r²SCAN run on HfTa on amorphous ZrO2 (remark: a learned potential made the glass; this method failed a lab check: effective work function on HfO₂) finished: Φm,eff = 3.691 eV
r²SCAN run on Zr3Fe/a-HfO2 interface (remark: a learned potential made the glass; this method failed a lab check: effective work function on HfO₂) finished: Φm,eff = 3.501 eV
r²SCAN run on largely disordered BeNb/a-HfSiO4 interface (remark: a learned potential made the glass; this method failed its lab check) finished: Φm,eff = 3.996 eV
r²SCAN run on largely disordered Al3Zr on amorphous HfO2 with 7 O/nm² between them (remark: a learned potential made the glass; this method failed its lab check) finished: Φm,eff = 3.413 eV
r²SCAN run on V3Ni/a-SiO2 interface (remark: a learned potential made the glass) finished: Φm,eff = 4.115 eV, Φm,vac (separated metal slab) = 4.124 eV
r²SCAN run on crystalline Nb3V/a-ZrO2 interface, with 7 O/nm² at the interface (remark: a learned potential made the glass; this method failed its lab check) finished: Φm,eff = 3.892 eV
r²SCAN run on crystalline W3HfC4/a-HfO2 interface, with 2 O/nm² at the interface (remark: a learned potential made the glass; this method failed its lab check) finished: Φm,eff = 4.847 eV
r²SCAN run on CdHf on amorphous HfSiO4 (remark: a learned potential made the glass; this method failed a lab check: effective work function on HfO₂) finished: Φm,eff = 3.798 eV
r²SCAN run on crystalline Ta3MoN4/a-ZrO2 interface, with 2 O/nm² at the interface (remark: a learned potential made the glass; this method failed its lab check) finished: Φm,eff = 4.999 eV
r²SCAN run on crystalline Ta3HfN4/a-HfO2 interface, with 4.5 O/nm² at the interface (remark: a learned potential made the glass; this method failed its lab check) finished: Φm,eff = 4.263 eV
r²SCAN run on crystalline AgMo/a-HfSiO4 interface, with 4.5 O/nm² at the interface (remark: a learned potential made the glass; this method failed its lab check) finished: Φm,eff = 4.902 eV
r²SCAN run on crystalline Ir3Au/a-ZrO2 interface (remark: a learned potential made the glass; this method failed its lab check) finished: Φm,eff = 5.006 eV
r²SCAN run on InPb/a-ZrO2 interface (remark: a learned potential made the glass; this method failed a lab check: effective work function on HfO₂) finished: Φm,eff = 4.030 eV
r²SCAN run on Mg3Mo/a-HfSiO4 interface (remark: a learned potential made the glass; this method failed a lab check: effective work function on HfO₂) finished: Φm,eff = 3.776 eV
r²SCAN run on largely disordered ZnZr/a-Al2O3 interface, with 4.5 O/nm² at the interface (remark: a learned potential made the glass; this method failed its lab check) finished: Φm,eff = 3.803 eV
r²SCAN run on AuCo/a-SiO2 interface (remark: a learned potential made the glass) finished: Φm,eff = 4.801 eV, Φm,vac (separated metal slab) = 4.938 eV, ideal work of separation with unrelaxed surfaces = 0.181 J m⁻²
r²SCAN run on Pt3Y/a-HfSiO4 interface (remark: a learned potential made the glass; this method failed a lab check: effective work function on HfO₂) finished: Φm,eff = 4.491 eV
r²SCAN run on crystalline MoPt/a-Al2O3 interface (remark: a learned potential made the glass; this method failed its lab check) finished: Φm,eff = 4.933 eV
r²SCAN run on crystalline Tc/a-Al2O3 interface, with 4.5 O/nm² at the interface (remark: a learned potential made the glass; this method failed its lab check) finished: Φm,eff = 4.913 eV
r²SCAN run on largely disordered NiZr/a-ZrO2 interface, with 7 O/nm² at the interface (remark: a learned potential made the glass; this method failed its lab check) finished: Φm,eff = 3.588 eV
r²SCAN run on crystalline HfTaC2 on amorphous ZrO2 with 2 O/nm² between them (remark: a learned potential made the glass; this method failed its lab check) finished: Φm,eff = 4.588 eV
r²SCAN run on CoTc on amorphous ZrO2 (remark: a learned potential made the glass; this method failed a lab check: effective work function on HfO₂) finished: Φm,eff = 4.320 eV
r²SCAN run on crystalline TaZr/a-HfO2 interface, with 4.5 O/nm² at the interface (remark: a learned potential made the glass; this method failed its lab check) finished: Φm,eff = 3.637 eV
r²SCAN run on largely disordered Ir3Sr on amorphous ZrO2 with 4.5 O/nm² between them (remark: a learned potential made the glass; this method failed its lab check) finished: Φm,eff = 4.180 eV